PBEsol+DMFT predicts that the (100) surface of FeCo3 in I4/mmm (3.5 Å film) has a largest lasting moment of a d shell in the paramagnet of 2.620 μB and a largest instantaneous moment of a d shell of 2.812 μB.
r²SCAN+SOC predicts that the (100) surface of ScHfSn in P4/nmm (6.3 Å film) has a theoretical band gap of 0.0 eV.
DFT-HSE06 gives the (101) surface plane of tetragonal Sn4SbAs2 in I-42m (15.7 Å film) a theoretical band gap of 0.0 eV.
DFT-PBEsol predicts that the (11-20) surface plane of rhombohedral InAl3P2Sb2 in R3m (6.3 Å film) has an electron affinity of 4.9 eV.
DFT-HSE06 predicts that the (001) surface plane of orthorhombic Sr2Sn in Pnma (10.0 Å film) has a theoretical smallest direct gap of 0.476 eV.
PBEsol+SOC predicts that the (10-11) surface plane of trigonal U2PN2 in P-3m1 (8.7 Å film) (remark: doubtful) has a surface energy of 2.1 J/m2.
DFT-HSE06 gives neutral antisite Mo on the Cu sublattice in tetragonal Mo5CuAl2 in P-4m2 (32-atom cell, from the pure elements) (remark: doubtful: it includes the strain energy of another functional's geometry) a formation energy of -1.7 eV.
DFT-HSE06 gives the (001) surface plane of orthorhombic MgLa2 in Cmcm (14.3 Å film) (remark: doubtful: the cells may differ in a second way, such as a distortion that only some of them made, so their differences needn't come from the stated change) a density of states within about 0.2 eV of the Fermi level of 0.892 states/eV per atom.
DFT-r2SCAN predicts that SrMnPdAs2 in I-4m2 has a bulk modulus of 62 GPa.
DFT (LDA) gives monoclinic Pt2SSe2Te in P2_1 a formation energy of -0.3 eV/atom.
DFT-r2SCAN gives orthorhombic FrGaP in Immm a lattice constant a of 3.866 Å, a lattice constant b of 9.746 Å, a lattice constant c of 10.98 Å, a density of 5.196 g/cm³, a mean distance to the nearest neighbour of 2.783 Å and a shortest distance between two atoms of 2.309 Å.
PET-OMAD-S (machine-learned potential) gives cubic LaYRhCu in F-43m (remark: without LO-TO splitting) a highest zone-center phonon frequency of 134 cm-1.
DFT-r2SCAN gives Ag replacing Ru in cubic LaYRuPd in F-43m (1 in 8) a lattice constant a of 7.086 Å, a mean distance from the doped site to its 8 nearest neighbours of 3.161 Å and a change in volume per atom of 1.443 %.
DFT-HSE06 predicts that the (001) surface plane of tetragonal NbVB in I4/mmm (6.5 Å film) has a work function of 3.5 eV.
r²SCAN+D3(BJ) predicts that a 2D sheet of monoclinic PtSSe in C2/m (4 layers) has a cleavage energy of 0.5 J/m2.
DFT-HSE06 predicts that neutral interstitial Li in trigonal CsFeMo2O8 in P-3 (36-atom cell) (remark: not the ground state) has a theoretical widest gap near the Fermi level of 1.848 eV, a theoretical gap between filled and empty levels of 0.652 eV, a net spin moment of the cell of 14 μB and a largest spin moment on one atom of 4.202 μB.